Relaxed structures from a DFT study of Se on N's site at the threading edge (a-type) dislocation in AlN (P63mc)

They can include metastable forms and reference structures, such as a clean host or a free molecule. Learned potentials proposed many of the starting structures, and made any amorphous part.

The defect in the dipole's cell (Al340N339Se, charge +1), relaxed in r2SCAN:
680
Lattice="26.4386 0 -0.0002 1.6211 26.9622 -0.0001 0 0 9.9566" pbc="T T T"
Al 23.559 18.825 0.065
Al 20.914 18.919 0.129
Al 24.287 21.971 0.107
Al 19.957 22.065 0.111
N 8.991 9.064 1.816
N 22.221 16.181 1.838
N 18.896 0.203 1.902
N 22.17 0.154 1.901
N 25.475 0.255 1.898
N 2.361 0.423 1.896
N 15.569 0.391 1.898
N 5.681 0.596 1.897
N 12.256 0.578 1.898
N 8.97 0.671 1.898
N 20.556 2.825 1.894
N 23.792 2.829 1.894
N 0.628 2.931 1.894
N 17.307 2.912 1.896
N 3.944 3.1 1.895
N 14.001 3.093 1.897
N 7.302 3.308 1.898
N 10.65 3.308 1.899
N 18.999 5.523 1.891
N 22.179 5.478 1.889
N 25.368 5.516 1.89
N 2.156 5.64 1.894
N 15.791 5.648 1.896
N 5.451 5.858 1.902
N 12.506 5.872 1.903
N 8.984 6.252 1.929
N 20.659 8.186 1.881
N 23.724 8.176 1.881
N 17.617 8.292 1.882
N 26.78 8.265 1.881
N 3.342 8.455 1.877
N 14.633 8.482 1.878
N 6.219 8.745 1.853
N 11.764 8.764 1.852
N 22.199 10.872 1.874
N 25.187 10.922 1.873
N 19.219 10.959 1.875
N 1.695 11.109 1.875
N 16.285 11.16 1.877
N 4.598 11.365 1.869
N 13.383 11.394 1.869
N 7.492 11.62 1.854
N 10.487 11.629 1.853
N 20.73 13.603 1.868
N 23.686 13.567 1.866
N 17.827 13.841 1.877
N 26.603 13.762 1.873
N 3.068 14.017 1.874
N 14.913 14.06 1.874
N 5.995 14.234 1.868
N 8.989 14.314 1.865
N 11.984 14.252 1.868
N 25.094 16.389 1.864
N 19.365 16.512 1.876
N 1.54 16.674 1.879
N 16.446 16.735 1.879
N 4.481 16.877 1.876
N 13.496 16.905 1.875
N 7.478 16.984 1.873
N 10.497 16.992 1.873
N 23.577 18.987 1.884
N 26.366 19.314 1.875
N 18.07 19.391 1.877
N 2.881 19.511 1.88
N 5.912 19.631 1.88
N 15.084 19.554 1.882
N 8.98 19.681 1.88
N 12.047 19.654 1.88
N 20.05 21.971 1.922
N 27.393 22.046 1.893
N 16.888 22.135 1.894
N 4.183 22.213 1.891
N 7.375 22.313 1.888
N 10.548 22.335 1.888
N 13.714 22.274 1.889
N 22.137 24.423 1.911
N 25.508 24.527 1.903
N 2.411 24.72 1.898
N 18.743 24.668 1.902
N 15.446 24.838 1.898
N 5.704 24.882 1.894
N 8.957 24.972 1.893
N 12.192 24.958 1.894
N 20.997 19.146 1.952
N 24.074 21.793 1.971
Al 18.917 2.018 2.474
Al 22.172 1.971 2.474
Al 25.449 2.058 2.475
Al 2.319 2.217 2.475
Al 15.617 2.19 2.474
Al 5.653 2.399 2.474
Al 12.292 2.386 2.474
Al 8.975 2.486 2.474
Al 20.579 4.626 2.475
Al 23.78 4.629 2.475
Al 0.569 4.725 2.476
Al 17.369 4.713 2.476
Al 3.843 4.888 2.478
Al 14.107 4.885 2.478
Al 7.2 5.098 2.498
Al 10.753 5.102 2.496
Al 19.103 7.319 2.479
Al 22.188 7.272 2.478
Al 25.281 7.31 2.478
Al 1.913 7.429 2.481
Al 16.05 7.442 2.48
Al 4.912 7.622 2.482
Al 13.066 7.637 2.481
Al 7.74 7.929 2.486
Al 10.25 7.942 2.489
Al 20.685 9.973 2.478
Al 23.708 9.961 2.478
Al 17.69 10.086 2.478
Al 26.716 10.054 2.478
Al 3.233 10.249 2.476
Al 14.751 10.282 2.475
Al 6.132 10.519 2.471
Al 11.854 10.538 2.47
Al 8.992 10.762 2.468
Al 22.199 12.643 2.477
Al 19.216 12.738 2.478
Al 25.196 12.694 2.477
Al 1.693 12.899 2.475
Al 16.299 12.957 2.475
Al 4.599 13.15 2.473
Al 13.389 13.18 2.473
Al 7.512 13.369 2.474
Al 10.473 13.378 2.474
Al 23.707 15.314 2.48
Al 20.71 15.359 2.479
Al 26.621 15.539 2.477
Al 17.828 15.636 2.476
Al 3.076 15.806 2.476
Al 14.916 15.851 2.475
Al 6.009 16.006 2.476
Al 11.973 16.024 2.475
Al 8.99 16.081 2.475
Al 22.224 17.876 2.482
Al 25.082 18.145 2.486
Al 19.43 18.31 2.494
Al 1.477 18.464 2.48
Al 16.521 18.53 2.476
Al 4.435 18.659 2.477
Al 13.535 18.689 2.475
Al 7.46 18.763 2.475
Al 10.506 18.772 2.474
Al 22.621 20.509 2.515
Al 25.887 21.046 2.491
Al 18.441 21.167 2.458
Al 2.637 21.282 2.473
Al 15.256 21.338 2.469
Al 5.812 21.413 2.472
Al 12.111 21.439 2.472
Al 8.967 21.465 2.472
Al 23.854 23.641 2.49
Al 20.364 23.703 2.467
Al 27.24 23.833 2.475
Al 17.045 23.927 2.467
Al 4.101 23.999 2.473
Al 7.351 24.102 2.473
Al 10.569 24.126 2.473
Al 13.787 24.066 2.472
Al 22.143 26.272 2.473
Al 25.466 26.345 2.475
Al 2.359 26.513 2.474
Al 18.809 26.459 2.471
Al 15.494 26.638 2.472
Al 5.676 26.677 2.473
Al 8.959 26.772 2.472
Al 12.214 26.759 2.472
N 7.708 7.841 4.339
N 10.281 7.847 4.34
N 8.993 10.732 4.325
N 7.52 13.35 4.349
N 10.466 13.358 4.349
N 22.231 17.831 4.315
N 25.076 18.121 4.345
N 18.917 2.036 4.386
N 22.173 1.987 4.385
N 25.449 2.08 4.384
N 2.319 2.244 4.384
N 15.616 2.214 4.386
N 5.657 2.425 4.389
N 12.29 2.409 4.389
N 8.976 2.507 4.389
N 20.581 4.637 4.379
N 23.78 4.642 4.379
N 0.565 4.742 4.379
N 17.373 4.725 4.381
N 3.837 4.909 4.384
N 14.112 4.904 4.385
N 7.217 5.131 4.391
N 10.74 5.131 4.392
N 19.108 7.316 4.37
N 22.189 7.274 4.371
N 25.276 7.311 4.37
N 1.899 7.423 4.367
N 16.066 7.431 4.368
N 4.881 7.598 4.36
N 13.099 7.61 4.361
N 20.682 9.966 4.366
N 23.709 9.956 4.365
N 26.722 10.043 4.364
N 17.685 10.071 4.366
N 3.238 10.231 4.363
N 14.747 10.261 4.364
N 6.136 10.491 4.351
N 11.852 10.509 4.351
N 22.198 12.635 4.361
N 19.202 12.721 4.362
N 25.207 12.682 4.361
N 1.708 12.88 4.363
N 16.286 12.936 4.365
N 4.613 13.13 4.36
N 13.377 13.159 4.36
N 20.698 15.338 4.358
N 23.715 15.298 4.355
N 26.633 15.522 4.361
N 17.816 15.611 4.365
N 3.085 15.789 4.365
N 14.907 15.833 4.366
N 6.016 15.993 4.361
N 11.967 16.01 4.361
N 8.99 16.071 4.359
N 19.415 18.264 4.363
N 1.463 18.45 4.371
N 16.526 18.515 4.372
N 4.429 18.652 4.37
N 13.537 18.68 4.37
N 7.458 18.759 4.368
N 10.505 18.768 4.368
N 25.852 21.057 4.398
N 18.421 21.15 4.381
N 2.616 21.289 4.388
N 15.263 21.338 4.382
N 5.803 21.421 4.38
N 12.115 21.444 4.378
N 8.966 21.472 4.377
N 23.858 23.644 4.397
N 20.377 23.761 4.387
N 27.229 23.849 4.391
N 17.052 23.942 4.39
N 4.095 24.019 4.385
N 7.35 24.119 4.382
N 10.571 24.14 4.382
N 13.791 24.08 4.384
N 22.145 26.285 4.396
N 25.465 26.365 4.39
N 2.357 26.54 4.386
N 18.81 26.491 4.387
N 5.677 26.702 4.386
N 15.494 26.661 4.387
N 8.96 26.793 4.385
N 12.214 26.779 4.386
N 22.643 20.565 4.495
Al 5.439 5.867 4.938
Al 12.519 5.879 4.937
Al 8.986 6.309 4.858
Al 8.992 9.005 4.938
Al 23.559 18.898 4.947
Al 20.984 18.975 4.949
Al 24.123 21.835 4.926
Al 18.892 0.237 4.964
Al 22.172 0.186 4.963
Al 25.481 0.29 4.963
Al 15.562 0.424 4.964
Al 2.366 0.456 4.963
Al 5.684 0.622 4.961
Al 12.252 0.603 4.961
Al 8.969 0.692 4.96
Al 20.556 2.847 4.962
Al 17.304 2.937 4.96
Al 23.795 2.853 4.961
Al 0.63 2.96 4.96
Al 3.945 3.129 4.958
Al 14 3.119 4.958
Al 7.304 3.336 4.952
Al 10.649 3.333 4.952
Al 19.003 5.533 4.96
Al 22.18 5.49 4.961
Al 25.366 5.529 4.959
Al 2.148 5.653 4.955
Al 15.8 5.658 4.955
Al 20.659 8.182 4.964
Al 23.724 8.173 4.964
Al 17.618 8.283 4.964
Al 26.779 8.259 4.963
Al 3.338 8.44 4.963
Al 14.638 8.464 4.962
Al 6.224 8.709 4.953
Al 11.759 8.726 4.953
Al 19.209 10.94 4.967
Al 22.198 10.859 4.968
Al 25.196 10.906 4.967
Al 1.709 11.088 4.964
Al 16.272 11.136 4.963
Al 4.614 11.34 4.961
Al 13.369 11.368 4.961
Al 7.506 11.589 4.958
Al 10.476 11.598 4.958
Al 23.695 13.542 4.971
Al 20.717 13.576 4.97
Al 26.623 13.736 4.966
Al 17.807 13.81 4.965
Al 3.09 13.991 4.964
Al 14.895 14.034 4.964
Al 6.012 14.212 4.962
Al 11.97 14.229 4.962
Al 8.991 14.296 4.96
Al 22.217 16.144 4.986
Al 25.11 16.351 4.973
Al 19.341 16.457 4.973
Al 1.557 16.648 4.968
Al 16.43 16.71 4.968
Al 4.494 16.858 4.967
Al 13.485 16.887 4.966
Al 7.483 16.972 4.965
Al 10.494 16.98 4.964
Al 26.353 19.288 4.986
Al 18.069 19.368 4.989
Al 2.875 19.497 4.974
Al 15.084 19.541 4.971
Al 5.911 19.627 4.969
Al 12.046 19.649 4.967
Al 8.979 19.679 4.966
Al 19.887 22.103 5.037
Al 27.398 22.064 4.978
Al 4.184 22.228 4.969
Al 16.87 22.152 4.976
Al 7.376 22.324 4.966
Al 10.548 22.344 4.965
Al 13.712 22.284 4.968
Al 22.136 24.465 4.977
Al 25.517 24.568 4.97
Al 18.726 24.716 4.974
Al 2.415 24.751 4.967
Al 5.708 24.907 4.965
Al 15.441 24.863 4.966
Al 8.959 24.991 4.963
Al 12.191 24.976 4.964
N 6.219 8.745 6.831
N 11.764 8.764 6.831
N 8.991 9.064 6.795
N 4.598 11.365 6.847
N 13.383 11.394 6.847
N 7.492 11.62 6.832
N 10.487 11.629 6.832
N 20.731 13.609 6.847
N 23.684 13.574 6.845
N 5.995 14.234 6.846
N 8.989 14.314 6.843
N 11.985 14.252 6.846
N 22.218 16.213 6.843
N 25.094 16.396 6.849
N 23.569 18.994 6.798
N 20.986 19.154 6.77
Al 22.471 20.554 6.831
N 24.055 21.804 6.819
N 20.101 21.952 6.816
N 18.898 0.201 6.88
N 22.169 0.155 6.879
N 25.475 0.255 6.875
N 2.361 0.423 6.874
N 15.571 0.387 6.876
N 5.681 0.595 6.875
N 12.257 0.577 6.876
N 8.97 0.67 6.876
N 20.556 2.825 6.872
N 23.792 2.829 6.873
N 0.628 2.931 6.872
N 17.307 2.911 6.874
N 3.944 3.1 6.874
N 14.002 3.092 6.875
N 7.303 3.308 6.877
N 10.651 3.307 6.877
N 18.999 5.523 6.869
N 22.179 5.478 6.868
N 25.368 5.516 6.869
N 2.156 5.64 6.873
N 15.791 5.648 6.874
N 5.45 5.858 6.88
N 12.506 5.871 6.881
N 8.984 6.252 6.907
N 20.659 8.187 6.86
N 23.724 8.177 6.859
N 17.617 8.293 6.86
N 26.779 8.266 6.859
N 3.342 8.455 6.855
N 14.633 8.482 6.856
N 22.199 10.875 6.853
N 25.187 10.924 6.852
N 19.219 10.961 6.854
N 1.694 11.11 6.853
N 16.285 11.16 6.855
N 17.828 13.843 6.855
N 26.603 13.764 6.852
N 3.068 14.017 6.853
N 14.913 14.06 6.853
N 19.363 16.517 6.859
N 1.54 16.676 6.857
N 16.445 16.736 6.856
N 4.481 16.877 6.854
N 13.496 16.905 6.853
N 7.478 16.984 6.852
N 10.497 16.993 6.851
N 26.357 19.321 6.867
N 18.071 19.395 6.866
N 2.877 19.509 6.86
N 5.911 19.631 6.859
N 15.087 19.554 6.86
N 8.979 19.681 6.858
N 12.048 19.654 6.858
N 27.378 22.044 6.881
N 16.904 22.133 6.874
N 4.179 22.212 6.87
N 7.374 22.312 6.867
N 10.549 22.334 6.866
N 13.718 22.273 6.869
N 22.141 24.419 6.9
N 25.507 24.528 6.884
N 2.409 24.719 6.875
N 18.751 24.654 6.88
N 15.448 24.836 6.875
N 5.703 24.881 6.872
N 8.957 24.972 6.872
N 12.193 24.957 6.873
Al 6.132 10.519 7.449
Al 11.854 10.538 7.449
Al 8.992 10.762 7.447
Al 22.219 17.944 7.443
Al 25.045 18.167 7.442
Al 19.459 18.328 7.434
Al 25.817 21.064 7.42
Al 18.468 21.166 7.436
Al 2.625 21.281 7.447
Al 15.263 21.337 7.45
Al 5.809 21.412 7.45
Al 23.867 23.604 7.435
Al 20.379 23.688 7.446
Al 27.236 23.833 7.449
Al 17.047 23.926 7.449
Al 25.465 26.345 7.447
Al 18.917 2.017 7.453
Al 22.171 1.971 7.452
Al 25.449 2.058 7.452
Al 2.319 2.217 7.453
Al 15.618 2.187 7.453
Al 5.653 2.399 7.452
Al 12.293 2.385 7.452
Al 8.975 2.485 7.452
Al 20.579 4.626 7.454
Al 23.78 4.629 7.453
Al 0.569 4.725 7.454
Al 17.369 4.712 7.454
Al 3.843 4.888 7.456
Al 14.107 4.885 7.456
Al 7.2 5.098 7.476
Al 10.754 5.102 7.474
Al 19.103 7.319 7.457
Al 22.188 7.273 7.456
Al 25.281 7.31 7.457
Al 1.913 7.43 7.459
Al 16.051 7.442 7.458
Al 4.912 7.622 7.46
Al 13.066 7.637 7.46
Al 7.74 7.929 7.465
Al 10.25 7.942 7.467
Al 20.685 9.974 7.456
Al 23.707 9.962 7.456
Al 17.691 10.087 7.456
Al 26.716 10.056 7.456
Al 3.232 10.25 7.454
Al 14.751 10.282 7.453
Al 22.199 12.646 7.455
Al 19.217 12.741 7.455
Al 25.194 12.699 7.455
Al 1.692 12.9 7.453
Al 16.3 12.958 7.453
Al 4.599 13.151 7.451
Al 13.389 13.181 7.451
Al 7.511 13.369 7.452
Al 10.473 13.378 7.452
Al 23.704 15.326 7.455
Al 20.71 15.369 7.456
Al 26.62 15.544 7.453
Al 17.828 15.638 7.453
Al 3.075 15.807 7.454
Al 14.916 15.852 7.453
Al 6.009 16.006 7.454
Al 11.973 16.025 7.453
Al 8.99 16.082 7.453
Al 1.466 18.467 7.458
Al 16.523 18.529 7.457
Al 4.432 18.659 7.454
Al 13.537 18.69 7.453
Al 7.459 18.763 7.453
Al 10.506 18.772 7.452
Al 12.113 21.439 7.451
Al 8.967 21.465 7.451
Al 4.099 23.999 7.45
Al 7.351 24.102 7.451
Al 10.57 24.126 7.451
Al 13.788 24.065 7.451
Al 22.147 26.269 7.453
Al 2.358 26.513 7.451
Al 18.813 26.452 7.453
Al 15.495 26.637 7.451
Al 5.676 26.676 7.451
Al 8.959 26.772 7.451
Al 12.215 26.759 7.451
N 19.108 7.317 9.348
N 22.188 7.275 9.349
N 25.276 7.312 9.348
N 1.899 7.425 9.345
N 16.066 7.431 9.346
N 4.881 7.599 9.338
N 13.099 7.61 9.339
N 7.708 7.841 9.317
N 10.281 7.847 9.318
N 20.682 9.967 9.344
N 23.709 9.957 9.343
N 26.721 10.044 9.342
N 17.685 10.071 9.344
N 3.238 10.231 9.341
N 14.746 10.26 9.342
N 6.136 10.492 9.329
N 11.851 10.509 9.329
N 8.993 10.732 9.303
N 22.197 12.637 9.339
N 19.201 12.721 9.34
N 25.206 12.685 9.338
N 1.708 12.881 9.341
N 16.284 12.934 9.343
N 4.613 13.131 9.338
N 13.376 13.159 9.339
N 7.52 13.35 9.327
N 10.466 13.358 9.327
N 20.691 15.338 9.332
N 23.714 15.303 9.328
N 26.635 15.523 9.338
N 17.807 15.606 9.342
N 3.085 15.79 9.344
N 14.905 15.833 9.344
N 6.016 15.993 9.339
N 11.966 16.01 9.339
N 8.99 16.071 9.337
N 22.201 17.873 9.319
N 25.055 18.132 9.324
N 19.411 18.258 9.334
N 1.456 18.453 9.349
N 4.427 18.651 9.348
N 13.536 18.681 9.348
N 7.457 18.759 9.346
N 10.505 18.768 9.346
Se 22.15 20.941 9.287
N 18.917 2.036 9.364
N 22.172 1.991 9.364
N 25.453 2.088 9.361
N 2.32 2.246 9.362
N 15.616 2.214 9.364
N 5.657 2.426 9.367
N 12.29 2.409 9.368
N 8.976 2.507 9.367
N 20.58 4.638 9.357
N 23.78 4.644 9.357
N 0.566 4.745 9.357
N 17.373 4.725 9.359
N 3.838 4.91 9.362
N 14.112 4.903 9.363
N 7.217 5.131 9.369
N 10.74 5.131 9.37
N 16.522 18.514 9.351
N 25.831 21.079 9.378
N 18.443 21.164 9.363
N 2.618 21.288 9.363
N 15.268 21.339 9.36
N 5.804 21.42 9.357
N 12.117 21.444 9.356
N 8.966 21.472 9.355
N 23.91 23.674 9.382
N 20.362 23.758 9.372
N 17.049 23.946 9.368
N 27.237 23.858 9.369
N 4.097 24.02 9.363
N 7.351 24.119 9.36
N 10.571 24.14 9.36
N 13.791 24.081 9.362
N 22.148 26.288 9.374
N 25.474 26.39 9.364
N 2.36 26.544 9.364
N 18.809 26.489 9.365
N 5.678 26.703 9.364
N 15.493 26.661 9.366
N 8.96 26.793 9.363
N 12.214 26.779 9.364
Al 8.986 6.309 9.836
Al 18.89 0.236 9.941
Al 22.173 0.192 9.941
Al 25.488 0.302 9.941
Al 15.562 0.423 9.942
Al 2.368 0.459 9.941
Al 5.685 0.623 9.939
Al 12.252 0.603 9.939
Al 8.97 0.692 9.938
Al 20.555 2.848 9.94
Al 17.304 2.937 9.938
Al 23.795 2.856 9.939
Al 0.632 2.963 9.939
Al 3.946 3.13 9.936
Al 14 3.119 9.936
Al 7.304 3.336 9.93
Al 10.649 3.333 9.93
Al 19.002 5.533 9.938
Al 22.18 5.49 9.939
Al 25.366 5.53 9.937
Al 2.149 5.655 9.933
Al 15.8 5.658 9.933
Al 5.439 5.868 9.916
Al 12.519 5.879 9.915
Al 20.659 8.183 9.942
Al 23.724 8.174 9.942
Al 17.618 8.282 9.942
Al 26.779 8.26 9.941
Al 3.338 8.44 9.941
Al 14.638 8.464 9.94
Al 6.224 8.71 9.931
Al 11.759 8.726 9.931
Al 8.992 9.005 9.916
Al 19.208 10.94 9.945
Al 22.198 10.86 9.945
Al 25.196 10.908 9.945
Al 1.709 11.089 9.942
Al 16.271 11.134 9.942
Al 4.614 11.34 9.939
Al 13.369 11.367 9.939
Al 7.506 11.59 9.936
Al 10.476 11.598 9.936
Al 23.694 13.545 9.948
Al 20.716 13.576 9.948
Al 26.624 13.735 9.944
Al 17.804 13.806 9.943
Al 3.09 13.991 9.942
Al 14.894 14.034 9.941
Al 6.012 14.212 9.941
Al 11.969 14.229 9.94
Al 8.991 14.296 9.938
Al 22.211 16.143 9.941
Al 25.114 16.344 9.945
Al 19.328 16.449 9.943
Al 1.558 16.649 9.946
Al 16.426 16.71 9.946
Al 4.495 16.858 9.945
Al 13.483 16.887 9.945
Al 7.483 16.972 9.943
Al 10.493 16.981 9.943
Al 15.083 19.543 9.949
Al 5.911 19.627 9.947
Al 12.046 19.649 9.945
Al 8.979 19.679 9.944
Al 27.416 22.073 9.946
Al 4.186 22.229 9.946
Al 16.884 22.153 9.95
Al 7.377 22.324 9.944
Al 10.549 22.344 9.943
Al 13.715 22.284 9.945
Al 22.133 24.469 9.949
Al 25.543 24.611 9.942
Al 18.731 24.707 9.95
Al 2.422 24.757 9.946
Al 5.709 24.907 9.943
Al 15.441 24.863 9.945
Al 8.96 24.991 9.941
Al 12.191 24.976 9.942
Al 26.348 19.295 9.953
Al 18.064 19.376 9.951
Al 2.874 19.497 9.951
